{"formula": "gas-phase abstraction Ti(CH3)2Cp2 + OH → Ti(CH2)(CH3)Cp2 + H2O", "xc": "collision theory for hard spheres 5 Å across", "remark": "not checked against measurements; no saddle was found, and the real rate may be far lower", "log10 of an upper limit on the rate constant (cm³ molecule⁻¹ s⁻¹) at 100 °C in the high-pressure limit": -9.3, "log10 of an upper limit on the rate constant (cm³ molecule⁻¹ s⁻¹) at 200 °C in the high-pressure limit": -9.2, "log10 of an upper limit on the rate constant (cm³ molecule⁻¹ s⁻¹) at 300 °C in the high-pressure limit": -9.2, "log10 of an upper limit on the rate constant (cm³ molecule⁻¹ s⁻¹) at 400 °C in the high-pressure limit": -9.1}
{"formula": "NH3_ad + Br_ad → NH2_ad + HBr_ad on HfSi(210) (Si-terminated, b < c < a)", "xc": "harmonic transition-state theory on RPBE//rev-vdW-DF2", "remark": "a lower path, on which other bonds change too, may exist", "log10(kf/s⁻¹) at 200 °C, per site at unit coverages": -11.1, "log10(kf/s⁻¹) at 300 °C, per site at unit coverages": -6.9, "log10(kf/s⁻¹) at 400 °C, per site at unit coverages": -4.1, "base-10 logarithm of the per-site reverse rate constant in s⁻¹ at 300 °C and unit coverages": 9.3}
{"formula": "step in which adsorbed Al(C2H5)2 and adsorbed Ti(CH3)Cl3 react to give adsorbed Al(C2H5)2Cl and adsorbed Ti(CH3)Cl2 on Al-terminated Al3Ti(110)", "xc": "optB88-vdW//rev-vdW-DF2", "remark": "the same calculation in rev-vdW-DF2 missed its lab check; further bonds break past the saddle", "reaction barrier referenced to the separately adsorbed reactants [eV]": 0.52}
{"formula": "OH-functionalized amorphous InGaZnO4 (6.9 groups/nm²)", "case": "reaction O-SnCl3* + H2O → O-SnCl2(OH)* + HCl (co-reactant's ligand exchange; following O-H* + SnCl4 → O-SnCl3* + HCl; the grafted Sn is bonded to one O and one OH of the surface), simulation cell of area 1.16 nm²", "xc": "r²SCAN+rVV10", "remark": "one patch of a glass that a learned potential made", "new Sn-O bond length in the product [Å]": 2.05}
{"formula": "α-cristobalite SiO2(101) surface with 4.9 single silanol groups per nm²", "case": "O atom (in C9H17N2O3Zr; bonded to C and O; accepting an H bond from O; one of 2 alike) of the adsorbed product of the step O-Zr(C5H5)(NMe2)2* + O3 → O-Zr(NMe2)2(C5H5O3)* (earlier: ZrCp(NMe2)3 binds at O-H and loses NMe2 as HNMe2), at a coverage of 0.61/nm²", "xc": "PBEsol ΔSCF on r²SCAN+rVV10 geometries", "remark": "its lab check passed, but had no case like this; the product may have lower forms; less sure, as electrons probably drifted into a level that the hole pulls down", "O 1s binding energy (referenced to the vacuum level of the adsorbate-free surface, calibrated to one measured line) [eV]": 539.31, "O 1s binding energy shift relative to the substrate peak [eV]": 1.37}
{"formula": "hexagonal gallium(III) nitride", "case": "As–Fe complex (As_N–Fe_Ga), charge 0, spin 5/2, about C3v symmetry, nucleus: Ga with 4 N at 1.94 to 1.96 Å, 3.22 Å from the atom with the most spin, mean of 6 alike", "xc": "r²SCAN on HSE06 geometries", "⁶⁹Ga nuclear quadrupole coupling eQV_zz/h [MHz]": 5.37, "local spin population from Voronoi analysis [electrons]": 0.010}
{"formula": "hydroxylated anatase TiO2(001), OH_t density = 4.7 nm⁻² (t = terminal)", "case": "reaction O-Ti(NMe2)3* → O-Ti(NMe2)(NMeCH2)* + HNMe2 (hydrogen transfer between ligands; following O-H* + Ti(NMe2)4 → O-Ti(NMe2)3* + HNMe2; the grafted Ti is bonded to one O of the surface), surface supercell of 1.28 nm²", "xc": "RPBE//r²SCAN+rVV10", "remark": "not checked against measurements; the starting surface has a lower form", "energy barrier [eV]": 1.62, "ΔE‡_rev (adsorbed products) [eV]": 0.66}
{"formula": "monoclinic HfO2", "sg": "P21/c", "case": "W on Hf's site", "xc": "r²SCAN with HSE06 band edges", "remark": "spin-orbit coupling matters here, and is left out; less sure for a partly filled d or f shell; the host's gap may be too narrow", "(−/3−) transition level above the valence band [eV]": 5.23, "(−/3−) transition level below the conduction band [eV]": 0.46}
{"formula": "single oxygen vacancy near the interface between (100)-oriented orthorhombic Hf0.5Zr0.5O2 and the amorphous SiO2 beneath it", "case": "1.8 Å into the amorphous SiO2 from interface 1, total charge 0, reaction: Si-Si + HF → Si-F + H-Si", "xc": "r²SCAN + harmonic transition-state theory", "remark": "one path at one site in one model; an end point may not be fully relaxed; may include a change elsewhere in the stack; only H's modes are counted; no tunnelling; not checked against measurements", "forward H/D kinetic isotope effect at 125 °C": 3.1, "forward H/D kinetic isotope effect at 400 °C": 2.1}
{"formula": "amorphous oxide of Ga and Zn in the atomic ratio 1:1", "case": "O atom (bonded to 1 Ga and 2 Zn; 3.86 Å from the defect) at interstitial H (charge +1; as a hydroxyl; nearest metals Zn at 2.4 Å, Zn at 2.5 Å, Zn at 2.5 Å, Ga at 3.0 Å and Zn at 3.0 Å)", "xc": "r2SCAN", "remark": "not checked against measurements; a learned potential made the glass; without the cell's charged background, about 0.2 eV higher per unit of positive charge; with the core hole its sign may differ", "initial-state O 1s core-level binding energy shift relative to the O average in the defect-free film [eV]": -0.13, "initial-state O 1s core-level shift (CLS) from the same atom's binding energy in the pristine structure [eV]": 0.29}
{"formula": "Zn2SnO4 (P4122) with Ge on 6.25% of the Zn sites (1.5×10²¹ cm⁻³)", "case": "periodic array of neutral dopants, site beside 4 O, at the undoped r2SCAN lattice, site symmetry 2, no spin-orbit coupling", "xc": "HSE06 on r²SCAN geometries", "remark": "not checked against measurements", "calculated Eg (undoped host) [eV]": 3.226}
{"formula": "hexagonal lanthanum(III) oxide", "case": "Fe at the La position (Fe_La), spin magnetic moments of 4 and 3 μB in charge states -1 and -2, respectively", "xc": "r2SCAN", "remark": "it has rearranged away from the named sites", "ΔQ (-1/-2) [amu^½ Å]": 8.06, "largest atomic displacement between the -1 and -2 charge states [Å]": 0.93}
{"formula": "monoclinic zirconium oxide", "sg": "P21/c", "case": "Au at the Zr position (Au_Zr), net spin moment: 1 μB for charge -2, 0 μB for charge -3, metastable defect configuration for charge -2", "xc": "DD-r²SCAN", "remark": "it has rearranged away from the named sites; other motions may carry the capture; one vibration describes it poorly; such barriers missed their lab check, and real ones can be far lower", "Marcus electron-capture barrier, q = -2 [eV]": 0.13}
{"formula": "aqueous conversion of [Ce(C6H5O7)(OH)(H2O)4]⁻ (distorted dodecahedral, doublet, ligand bound by 1 alcohol OH and 2 carboxyl O, protonated at coordinated alcohol O) to [Ce(C6H5O7)(OH)(H2O)2]⁻ (octahedral, doublet, ligand bound by 1 alcohol OH and 2 carboxyl O, protonated at coordinated alcohol O)", "case": "balanced by liquid water; ligand, in any protonation state: citrate", "xc": "r²SCAN-D4/SMD//B3LYP-D4 with no outer waters", "remark": "not checked against measurements; Ce's f orbital was held fixed, which can move it by several kJ/mol", "standard Gibbs free energy change at 25 °C [kJ/mol]": 4.0}
{"formula": "hexagonal vanadium mononitride", "sg": "P-6m2", "case": "Ni at the N position (Ni_N), chemical-potential range limited by precipitation of the pure elements or by vacancies forming spontaneously, without other compounds as competing phases", "xc": "RPBE on r²SCAN geometries", "remark": "not checked against measurements", "Ni impurity formation energy in the V-rich limit, referenced to bulk Ni [eV]": 4.86, "Ni impurity formation energy in the N-rich limit, referenced to bulk Ni [eV]": 6.81}
{"formula": "initially bare TiN(100), after 5.6 exchanges per nm² of N for O", "case": "one impact of a neutral 25 eV Ar atom, perpendicular incidence, aimed at a spot 0.1 Å from the uppermost Ti, trajectory missing an Ti 0.2 Å below the top by 0.10 Å and an N at the top by 1.94 Å, substrate temperature 0 K", "xc": "r²SCAN molecular dynamics", "remark": "one trajectory, not a mean", "kinetic energy of the remaining atoms at the end of the simulation (363 fs) [eV]": 4.97, "potential-energy increase ΔEp in the final frame, at 363 fs [eV]": 6.28, "energy lost to the surrounding solid (modeled as damping) by the end of the simulation at 363 fs [eV]": 10.69}